PET-OMAD-S (machine-learned potential) gives MgIn3 in Pm-3m (remark: without LO-TO splitting) a highest zone-center phonon of 156 cm-1.
PET-OMAD-S (machine-learned potential) gives In4PAs3 in P-43m (remark: without LO-TO splitting) a highest zone-center phonon of 295 cm-1.
PBE gives orthorhombic InGaAsSb in No. 25 (biaxial ε$_{∥}$ = -1.2%, (001) plane) (remark: without LO-TO splitting) a highest zone-center phonon of 218 cm-1.
MACE-MPA-0 (machine-learned potential) gives rhombohedral SrLa$_{2}$SnO$_{6}$ in No. 155 (remark: without LO-TO splitting) a highest zone-center phonon of 603 cm-1.
rev-vdW-DF2 predicts that MgSnS2 in P4mm (remark: without LO-TO splitting) has a highest zone-center phonon of 366 cm-1.
PET-OMat-S+D3(BJ) (machine-learned potential) predicts that orthorhombic PbSi$_{3}$Ge$_{4}$ in No. 38 (remark: without LO-TO splitting) has a highest zone-center phonon of 382 cm-1.
r2SCAN gives Na3As-type Rb$_{3}$As (biaxial ε$_{∥}$ = +2%, (0001) plane) (remark: without LO-TO splitting) a highest zone-center phonon of 105 cm-1.
MACE-MPA-0 (machine-learned potential) gives orthorhombic YbScSi$_{2}$ in No. 38 (remark: without LO-TO splitting) a highest zone-center phonon of 369 cm-1.